Computed values

LDA run on PbCd₃Se₂Te₂ [Pm] (remark: doubtful: it includes the strain energy of another functional's geometry) finished: formation energy per atom = -0.3 eV atom⁻¹
PET-OMat-S (machine-learned potential) run on NiCu3 [Pmm2] finished: formation energy per atom = 0.0 eV atom⁻¹
PBE+D3(BJ) run on ordered Ga₀.₅Al₀.₅N [P2/m] (remark: doubtful: it includes the strain energy of another functional's geometry) finished: formation energy per atom = -0.7 eV atom⁻¹
LDA run on 4H-silicon carbide, input structure in space group P63mc (remark: doubtful: it includes the strain energy of another functional's geometry) finished: formation energy per atom = -0.3 eV atom⁻¹; vs lab value: formation enthalpy -66.6 kJ/mol (4H)
PET-OMAD-S (machine-learned potential) run on TiMo₂ReS₈ [Imm2] (remark: doubtful: it includes the strain energy of another functional's geometry) finished: formation energy per atom = -1.0 eV atom⁻¹
PET-MAD-S 1.6 (machine-learned potential) run on TiPtSi₂ [Pmmm] (remark: doubtful) finished: formation energy per atom = -0.6 eV atom⁻¹
r²SCAN run on CrMn₂Se₃ [C2/m] (remark: doubtful: it includes the strain energy of another functional's geometry) finished: formation energy per atom = -0.8 eV atom⁻¹
MACE-MPA-0 (machine-learned potential) run on Sr₂SnTiO₆ [Pmm2] finished: formation energy per atom = -2.8 eV atom⁻¹
PBEsol run on Nb₂Si₄C₃Ge₃ [P3m1] finished: formation energy per atom = 0.2 eV atom⁻¹
vdW-DF-cx run on HfCoPt₆ [P4/mmm] (remark: doubtful: it includes the strain energy of another functional's geometry) finished: formation energy per atom = -0.6 eV atom⁻¹
PBE run on Er₃Fe₇C₂ [P6₃/mmc] finished: formation energy per atom = -0.1 eV atom⁻¹
PBE run on ordered Sn₀.₅Si₀.₅O₂ [Pmmm] finished: formation energy per atom = -1.9 eV atom⁻¹
PET-OMat-S (machine-learned potential) run on Zr₈Al₄CN₃ [P3̄m1] finished: formation energy per atom = -1.0 eV atom⁻¹
PBE run on SnTiMoTe₆ [Cm] finished: formation energy per atom = -0.3 eV atom⁻¹
PET-OMat-S (machine-learned potential) run on MnCoNi₂ [F4̄3m] finished: formation energy per atom = 0.1 eV atom⁻¹
SevenNet-l3i5 (machine-learned potential) run on Zr₃Mo₂VN₆ [P3m1] finished: formation energy per atom = -0.9 eV atom⁻¹
PBE run on Mg2TiSiO6 [R3] finished: formation energy per atom = -2.8 eV atom⁻¹
vdW-DF-cx run on B₈N₇Sb [Fmm2] (remark: doubtful: it includes the strain energy of another functional's geometry) finished: formation energy per atom = -0.6 eV atom⁻¹
PBEsol run on Ag₂CoSn [P4/nmm] finished: formation energy per atom = 0.1 eV atom⁻¹
rVV10 run on GeSc2Te4 [R-3m] finished: formation energy per atom = -0.8 eV atom⁻¹
r²SCAN run on WTeO6 [P4/mbm] (remark: doubtful: it includes the strain energy of another functional's geometry) finished: formation energy per atom = -1.6 eV atom⁻¹
r²SCAN+SOC run on YSc₂N₃ [P2₁/m] finished: formation energy per atom = -2.1 eV atom⁻¹
r²SCAN+rVV10 run on PtPb₄C₄Sn [P3m1] (remark: doubtful: it includes the strain energy of another functional's geometry) finished: formation energy per atom = 1.1 eV atom⁻¹
r²SCAN run on Ir₃Ni₃Cd₈ [C2/m] (remark: doubtful: it includes the strain energy of another functional's geometry) finished: formation energy per atom = 0.1 eV atom⁻¹
LDA run on TaRuO4 [Cmmm] finished: formation energy per atom = -2.3 eV atom⁻¹
r²SCAN run on Pt₂Ni₂SiGe₃ [Pm] finished: formation energy per atom = -0.4 eV atom⁻¹
PBE run on half-Heusler MgCuSn finished: formation energy per atom = -0.2 eV atom⁻¹
LDA run on PtBi2 [P-3m1], started as P-3m1 finished: formation energy per atom = -0.2 eV atom⁻¹
optB88-vdW run on Pb₃S₂Se [P3̄m1] finished: formation energy per atom = -0.7 eV atom⁻¹
rSCAN run on Mo₂SSe₂Te [P3m1] (remark: doubtful: it includes the strain energy of another functional's geometry) finished: formation energy per atom = -0.7 eV atom⁻¹
vdW-DF-cx run on ordered In₀.₇₅Ga₀.₂₅P [Cm] (remark: doubtful: it includes the strain energy of another functional's geometry) finished: formation energy per atom = -0.2 eV atom⁻¹
WC run on calcium titanate [P4mm] (remark: doubtful: it includes the strain energy of another functional's geometry) finished: formation energy per atom = -3.2 eV atom⁻¹; vs lab value: CaTiO3 (Pnma): formation enthalpy -1660.6 kJ/mol (298 K)